{"compound": "Hf4IrCu", "space_group": "No. 65", "method": "r2SCAN", "5d-projected electron count per Hf site in the occupied bands": 3.1, "occupied Hf 5d band centre relative to EF [eV]": -2.01, "5d-projected electron count per Ir site in the occupied bands": 8.0, "occupied Ir 5d band centre relative to EF [eV]": -3.43, "3d-projected electron count per Cu site in the occupied bands": 9.7, "occupied Cu 3d band centre relative to EF [eV]": -3.51}
{"compound": "NbCuGaAl", "space_group": "No. 47", "method": "r2SCAN", "Fermi-level density of states [per eV per atom]": 0.22}
{"compound": "D022 VPt3", "space_group": "I4/mmm", "method": "r2SCAN", "Fermi-level density of states [per eV per atom]": 0.72}
{"compound": "LiSbSeS", "space_group": "No. 9", "method": "HSE06", "calculated minimum vertical gap between the valence and conduction bands [eV]": 0.32, "calculated band gap with SOC [eV]": 0.17, "calculated spin-orbit-corrected direct band-gap energy [eV]": 0.17}
{"compound": "CaZrRh", "space_group": "No. 129", "method": "r2SCAN", "E_form [eV/atom]": -0.5}
{"compound": "ordered Zr2CSe0.5S0.5", "space_group": "No. 187", "method": "r2SCAN", "E_form [eV/atom]": -1.5}
{"compound": "CoAl2Br8", "space_group": "C2/m", "method": "HSE06", "calculated band gap Eg [eV]": 3.7}
{"compound": "PtGaSb", "space_group": "F-43m", "method": "r2SCAN", "5s-projected electron count per Sb site in the occupied bands": 1.6, "occupied Sb 5s band centre relative to EF [eV]": -10.04, "5p-projected electron count per Sb site in the occupied bands": 3.1, "occupied Sb 5p band centre relative to EF [eV]": -4.50}
{"compound": "CaCuO(AsO4)", "space_group": "No. 19", "method": "r2SCAN", "2p-projected electron count per O site in the occupied bands": 5.0, "occupied O 2p band center relative to the valence band maximum [eV]": -2.91}
{"compound": "C10H8Dy2N4O14S", "space_group": "No. 15", "method": "r2SCAN+rVV10", "cell volume per atom [Å³/atom]": 11}
{"compound": "C9H6Cl4N4O2", "space_group": "No. 2", "method": "r2SCAN+rVV10 shifted to the HSE06 gap", "long-wavelength limit of the optical refractive index n∞": 1.91, "ε∞": 3.65, "RI at 589 nm": 1.67, "birefringence Δn at long wavelengths": 0.548, "Δn at 589 nm": 0.607, "E_onset (direct absorption, α = 1/μm) [eV]": 1.90}
{"compound": "TiIrPd", "space_group": "Cmcm", "method": "r2SCAN", "interband contribution to ε2 at 0.5 eV": 38, "interband contribution to ε2 at 0.75 eV": 41, "interband contribution to ε2 at 1 eV": 45, "interband contribution to ε2 at 1.25 eV": 34, "interband contribution to ε2 at 1.5 eV": 28, "interband contribution to ε2 at 2 eV": 33}